DFT results

InGeS3 (C2/m, no. 12) | r2SCAN+rVV10 shifted to the HSE06 gap | static refractive index n(0) 2.69 | optical permittivity ε_opt 7.22 | refractive index n (λ = 589 nm) 2.86 | long-wavelength birefringence 0.066 | optical anisotropy Δn (589 nm) 0.082 | direct optical absorption onset E_onset at 1 μm⁻¹ 1.75 eV
magnesium phosphide (Mg3P2) (P42/nmc, no. 137) | r2SCAN shifted to the HSE06 gap | static refractive index n(0) 2.56 | optical permittivity ε_opt 6.53 | refractive index n (λ = 589 nm) 2.77 | long-wavelength birefringence 0.009 | optical anisotropy Δn (589 nm) 0.016 | direct optical absorption onset E_onset at 1 μm⁻¹ 2.99 eV
Ca(AsF6)(BF4) (Pnma, no. 62) | r2SCAN shifted to the HSE06 gap | static refractive index n(0) 1.40 | optical permittivity ε_opt 1.96 | refractive index n (λ = 589 nm) 1.41 | long-wavelength birefringence 0.002 | optical anisotropy Δn (589 nm) 0.002 | Abbe number Vd 120
CsPbNbS4 (P21/m, no. 11) | r2SCAN+rVV10 shifted to the HSE06 gap | static refractive index n(0) 2.38 | optical permittivity ε_opt 5.69 | refractive index n (λ = 589 nm) 2.57 | long-wavelength birefringence 0.154 | optical anisotropy Δn (589 nm) 0.223 | Abbe number Vd 9.3
Na2SeF6 (P-31m) | r2SCAN shifted to the HSE06 gap | static refractive index n(0) 1.61 | optical permittivity ε_opt 2.58 | refractive index n (λ = 589 nm) 1.63 | long-wavelength birefringence 0.012 | optical anisotropy Δn (589 nm) 0.011 | Abbe number Vd 31
FeVMoO7 (P-1, no. 2) | r2SCAN+U shifted to the HSE06 gap | static refractive index n(0) 2.09 | optical permittivity ε_opt 4.36 | refractive index n (λ = 589 nm) 2.17 | long-wavelength birefringence 0.103 | optical anisotropy Δn (589 nm) 0.113 | Abbe number Vd 17
Rb2CdI2Cl2 (I4/mmm) | r2SCAN+rVV10 shifted to the HSE06 gap | static refractive index n(0) 1.83 | optical permittivity ε_opt 3.35 | refractive index n (λ = 589 nm) 1.88 | long-wavelength birefringence 0.082 | optical anisotropy Δn (589 nm) 0.104 | Abbe number Vd 22
CsInBrCl (R3m) | r2SCAN+rVV10 shifted to the HSE06 gap | static refractive index n(0) 1.90 | optical permittivity ε_opt 3.62 | refractive index n (λ = 589 nm) 1.98 | long-wavelength birefringence 0.027 | optical anisotropy Δn (589 nm) 0.034 | Abbe number Vd 17
Bi5Ru2O12 (C2/m, no. 12) | r2SCAN shifted to the HSE06 gap | static refractive index n(0) 2.88 | optical permittivity ε_opt 8.29 | refractive index n (λ = 589 nm) 3.74 | long-wavelength birefringence 0.333 | optical anisotropy Δn (589 nm) 1.592 | direct optical absorption onset E_onset at 1 μm⁻¹ 1.74 eV
Na9LuSi4S12 (C2, no. 5) | r2SCAN shifted to the HSE06 gap | static refractive index n(0) 2.08 | optical permittivity ε_opt 4.32 | refractive index n (λ = 589 nm) 2.15 | long-wavelength birefringence 0.093 | optical anisotropy Δn (589 nm) 0.104 | Abbe number Vd 21
Ba2NBr (R-3m, no. 166) | r2SCAN+rVV10 shifted to the HSE06 gap | static refractive index n(0) 2.21 | optical permittivity ε_opt 4.88 | refractive index n (λ = 589 nm) 2.39 | long-wavelength birefringence 0.006 | optical anisotropy Δn (589 nm) 0.006 | direct optical absorption onset E_onset at 1 μm⁻¹ 2.41 eV
barium fluoride (BaF2) (P63/mmc, no. 194) | r2SCAN shifted to the HSE06 gap | static refractive index n(0) 1.59 | optical permittivity ε_opt 2.52 | refractive index n (λ = 589 nm) 1.60 | long-wavelength birefringence 0.028 | optical anisotropy Δn (589 nm) 0.029 | Abbe number Vd 88; vs experiment: BaF2 (CaF2 structure, Fm-3m): refractive index 1.474 (at 589 nm); BaF2 (Fm-3m): electronic permittivity 2.15